Calculated properties

Mg3VO4 (P2/c), -3.6% biaxial strain in the (100) plane / HSE06 / frequency of the lowest Γ-point optical mode (negative values denote imaginary frequencies): 226.1 cm-1
LaSc2Ni (P4/mmm) / r²SCAN / frequency of the lowest Γ-point optical mode (negative values denote imaginary frequencies): 78.54 cm-1